Calculations on Ag2HBr (P4/nmm) with PBE yield an electron effective mass of 0.52 m_e.
With PBEsol, we obtain for thallium copper tantalum sulfide (TlCu2TaS4) (Ama2) (+2.4% equibiaxial strain in (001)) an electron effective mass of 0.86 m_e.